First-principles data

Compound, Space group, System, Functional, Average DOS within approximately ±0.4 eV of the Fermi level [states/eV per atom]
monoclinic Y4SiSbTe2, #10, "phosphorus substitutional on tellurium (site 2 of 2), 25% P", DFT (PBEsol), 0.248
tetragonal ordered Hf0.2Zr0.6Ti0.2N, #107, "sulfur substitutional on nitrogen (next to 4 Hf and 2 Zr), 1 in 25", DFT (PBEsol), 0.371